Computed values

Crystal; Symmetry; System; Functional; Remark; Result
gaseous SiCl2(OEt)⁻; -; singlet, anion of: dichloro(ethoxo)silicon; ωB97X-D3(BJ); -; "Hirshfeld partial charge on silicon 0.01 e; partial charge per Cl atom (Hirshfeld) -0.34 e; Hirshfeld charge on the ethoxy ligand -0.33 e"
(Al + Ta)-doped rutile TiO₂ (8-f.u. cell, Ti sites substituted with 1 Al and 1 Ta); -; lowest-energy configuration found, (110) film under -2% biaxial strain, space group Cm, ideal rutile axes with a ≤ b; PBEsol on r²SCAN+rVV10 geometries; "not checked against measurements; for one orientation of the dopants"; "average Born effective charge of Ti along the a axis 5.73 e; average Ti Born charge Z* parallel to b 5.73 e; mean cc component of the Born effective charge tensor of Ti 6.79 e; average Born effective charge of Al along the a axis 3.60 e; average Al Born charge Z* parallel to b 3.60 e; mean cc component of the Born effective charge tensor of Al 4.11 e"
amorphous SiO2 with 4.1 OH per nm²; -; etch step (*O)3Si(OH) + HF(g) + HF(g) → (*O)2SiF(OH) + *OH + HF(g) (HF breaking the Si-O back bond, with a second HF as the proton's relay), at a site where one Si atom starts bonded to O at 1.59, O at 1.61, O at 1.64, O at 1.65 Å, 1.45 nm² cell; HSE06-D3(BJ)//r²SCAN+rVV10; "r2SCAN+rVV10 missed its lab check on barriers; one patch of a glass that a learned potential made; one site of one small amorphous model; the saddle covers only part of the step; the surface is metastable, as it has a lower form"; "barrier height measured from the adsorbed state 1.25 eV; saddle-point energy relative to the separated reactants 0.03 eV; reverse activation energy from the adsorbed products 0.38 eV"
4H-SiC; P63mc; Cl on C's site, on the hexagonal site of C, net spin 1 μB at charge +2 and 0 μB at charge +1; r²SCAN; the spin is unsure; "total mass-weighted distortion ΔQ (+2/+1) 0.86 amu^½ Å; maximum atomic displacement between charge states +2 and +1 0.11 Å"
hydrogen interstitial in low-density a-InGaZnO₄ with a density of 4.75 g cm⁻³; -; hydroxyl form, q = -1, O bound to Ga/In at 1.82/2.24 Å, next-closest O to H 1.58 Å away; r²SCAN; "a learned potential made the glass; this method's wavenumbers just missed their lab check"; "harmonic ν(O-H) 2837 1/cm; oxygen–hydrogen bond length 1.006 Å; q_Bader(H) 0.62 e"
(0001)-cut slab of B4 (wurtzite, P63mc) AlN with 6 cationic layers and vacuum on both sides; -; 2×2 cell (33 Å²), adsorbed ion pairs at 3 per cell, F⁻ on the positive face, H⁺ on the negative face; HSE06 on r²SCAN+rVV10 geometries; "not checked against measurements; sensitive to the arrangement of H"; vacuum level difference between the polar faces (positive minus negative) 5.53 eV
clean C54-TiSi₂(001); -; "MoO2Cl2 adsorbed on a full inhibitor layer of acetylacetone (enol) (bound by Hacac → C5H7O2* + H*; 2.6 per nm²), less one molecule per cell,, 1.57 nm² slab cell, gas phase at 10 Pa"; transition-state theory on r²SCAN+rVV10; "not checked against measurements; the slab has a lower form; with estimated vibrations"; base-10 logarithm of the equilibrium fractional coverage of the intact adsorbate at 400 °C, without reactions 0.0
β-Ga₂O₃(010) slab with a fluorinated surface holding 11.6 F per nm²; -; reaction Ga(py)* + 3 F* → Ga vacancy + GaF3(py)(g) (py = pyridine) at a top Ga atom (originally bonded to 3 F and 2 O), simulation cell with a 1.37 nm² cross-section parallel to the surface; rev-vdW-DF2//r²SCAN+rVV10; "not checked against measurements; the surface is metastable, as it has a lower form"; etch product desorption energy 4.24 eV
(Ga + Sb)-doped rutile TiO₂ (8-f.u. cell, Ti sites substituted with 1 Ga and 1 Sb); -; lowest-energy config. found, stress = 0, s.g. Imm2, ideal-rutile axes a ≤ b; PBEsol on r²SCAN+rVV10 geometries; not checked against measurements; "average Born effective charge of Ti along the a axis 5.83 e; average Ti Born charge Z* parallel to b 5.83 e; mean cc component of the Born effective charge tensor of Ti 7.17 e; average Born effective charge of Sb along the a axis 5.84 e; average Sb Born charge Z* parallel to b 5.84 e; mean cc component of the Born effective charge tensor of Sb 5.28 e"
native-oxide model for ruthenium consisting of a disordered RuO₂ layer on Ru(0001) with 3.8 OH per square nanometre; -; "reaction [C4H12NSi]* + Ru(tmm)(CO)3 → [C4H12NSi]Ru(tmm)(CO)2* + CO (Ru(tmm)(CO)3 = tricarbonyl(trimethylenemethane)ruthenium) at a full inhibitor layer of bis(dimethylamino)dimethylsilane (bound by SiMe2(NMe2)2 + H* → SiC4H12N* + C2H7N; 1.9 per nm²), less one molecule per cell,, cell footprint 1.57 nm²"; r²SCAN+rVV10; "not checked against measurements; an unconfirmed saddle; one patch of a glass that a learned potential made"; "ΔE‡ relative to the separated reactants 1.16 eV; barrier height measured from the adsorbed state 2.09 eV"
α-Al2O3; R-3c; Ta on Al's site, charge +2, no free-carrier scattering, 1e20 defects/cm³, averaged over directions; r²SCAN + T-matrix and Boltzmann transport; "this method missed its lab check on dopants that give free carriers; the defect's scattering is probably a little low; may not be converged in the phonon mesh"; "loss of lattice thermal conductivity (LTC) at room temperature 36 %; additional thermal resistivity at room temperature 14 m K/kW"
gas-phase dissociative electron attachment e⁻ + SiI(OMe)3 → Si(OMe)3⁻ + I; -; -; r²SCAN-D4//ωB97X-D3(BJ); not checked against measurements; thermodynamic threshold energy at 0 K 2.26 eV
a free-standing (010) film of 6 cation layers cut from monoclinic (P21/c) ZrO2; -; with 1 × (O replaced by 2 F) on each face per 27 Å² cell; r²SCAN on r²SCAN+rVV10 geometries; not checked against measurements; "surface energy γ (mean of both faces, relative to the crystal and free HF and H2O at 0 K) 0.13 J/m^2; E_rel w.r.t. bulk monoclinic P21/c, HF(g) and H₂O(g) at 0 K 37.1 meV per cation; reaction energy relative to the bare film per O replaced by 2 F, consuming HF and releasing H₂O (negative if favorable) -2.099 eV; absolute difference in E_vac between the top and bottom surfaces 0.00 eV"
isolated neutral Ni–Rh atom pair; -; lowest electronic state found, classical scattering, repulsive part of the potential, vs. center-of-mass energy; scalar-relativistic CCSD(T); "not checked against measurements; less sure, as one determinant describes the pair poorly"; "elastic momentum-transfer cross section Q_m at 100 eV 3.84 Å²; elastic momentum-transfer cross section Q_m at 300 eV 2.45 Å²; elastic momentum-transfer cross section Q_m at 1000 eV 1.39 Å²; elastic momentum-transfer cross section Q_m at 3000 eV 0.761 Å²"
hydrogen-passivated Si(100)-2×1 surface with a single H on every dimer atom; -; "C atom (in C5H9O2; bonded to H and 2 C) of reacted acetylacetone (enol) (turned into C5H9O2 (with H from the slab, on Si)), coverage 0.85 × 10¹⁴ cm⁻²"; PBEsol ΔSCF on r²SCAN+rVV10 geometries; "not checked against measurements; other products may be lower"; BE(C 1s) − BE(C 1s of C bonded to H and 2 C in Hacac gas) -1.83 eV
ligand-exchange reaction SiCl(CH₃)₃(g) + SiH₃N(CH₃)₂(g) → Si(CH₃)₃(N(CH₃)₂)(g) + SiH₃Cl(g); -; -; PW6B95-D3(BJ)//ωB97X-D3(BJ); not checked against measurements; 298 K activation enthalpy for the singlet channel measured from the separated-reactant asymptote 106.8 kJ/mol
amorphous In-Ga-Zn oxide (In:Ga:Zn = 1:3:2); -; "O atom (bonded to 1 In, 1 Ga and 1 Zn; 2.15 Å from the defect) at an O vacancy (charge +2; the missing O was bonded to 3 Ga; nearest metals Ga at 1.7 Å, Ga at 1.9 Å, Zn at 3.1 Å, Zn at 3.3 Å and Ga at 3.4 Å)"; LAK on r²SCAN geometries; "such values missed their lab check; a learned potential made the glass; includes a lasting rearrangement of the glass; the sign means little, as η is near 1"; NQCC C_Q for ¹⁷O 4.82 MHz
Zn and Nb co-doped wurtzite GaN (25% and 12.5% of cation sites, respectively); -; zero stress, one Ga₃₀Zn₁₂Nb₆N₄₈ special quasirandom structure (SQS); HSE06; the same calculation in r2SCAN+rVV10 missed its lab check; "basal-plane high-frequency permittivity ε_∞,11, 3 ∥ c 5.69; out-of-plane optical dielectric constant (parallel to c) 5.95"
shorted capacitor of wurtzite Al0.67Sc0.33N (0001) on Ti-ended TiN(111) and under Ru(0001); -; 8 cation planes thick, ordered alloy with zigzag chains of the rarer cation, rock-salt TiN and hcp Ru strained to fit the film, abrupt single-domain model; LDA on r²SCAN+rVV10 geometries; "not checked against measurements; the bottom electrode is strained by up to 5.6%"; "ΔΦ_Bn (mean of top and bottom interfaces, up minus down polarization) -0.42 eV; [E(P↑) − E(P↓)]/A -1.53 J/m^2"
cubic GaAs; -; Cu_Ga defect, defect charge of -2; r²SCAN; -; onsite force constant Φ_ii of the copper atom along any direction 6.5 eV/Å²
gaseous P(NH2); -; name: amidophosphorus; binary-encounter-Bethe (BEB) theory on Hartree-Fock orbitals with an ωB97M-V threshold; "not checked against measurements; a ground state's spin is unsure"; "maximum total electron-impact ionization cross section 6.35 Å²; electron kinetic energy at the ionisation cross-section peak (E_peak) 64 eV"
Sc-Rh compound ScRh₃; Pm3̄m, #221; -; PBEsol + Boltzmann transport with electron-phonon scattering; the same calculation in r2SCAN missed its lab check; "ρ_ph(295 K) 13.8 μΩ·cm; phonon-limited electron mean free path at 295 K, calculated as ρλ divided by the phonon-limited resistivity 5.13 nm"
NiAl (110) surface, bare before adsorption, with 4.3 × 10¹⁴ N atoms/cm² adsorbed; -; reaction NH3(g) → N(surface) + 3/2 H2(g), simulation cell with a 0.92 nm² cross-section parallel to the surface; RPBE//r²SCAN+rVV10; "r2SCAN+rVV10 missed its lab check; a rebuilt layer, which a real surface needn't reach"; integral reaction energy at this coverage, averaged from zero coverage 1.07 eV
interstitial H near the pseudomorphic Al₀.₂₅Ga₀.₇₅N/GaN(0001) interface; -; Al₀.₂₅Ga₀.₇₅N on N-face GaN(0001̄), interface 2, 2.5 Å deep in the GaN, 1 N neighbours for q = +1, 3 Ga for q = -1; HSE06; one site in one model; "net spin magnetic moment in charge state -1 0.00 μB; nearest-neighbor distance of the H atom, to Ga, charge state -1 1.825 Å; atomic charge of H in the intrinsic atomic orbital basis, charge state -1 -0.25 e"